Simulation summary

With DFT-PBEsol, we obtain for Ca2ZnF6 in #71 a ΔEf of -3.32 eV/atom.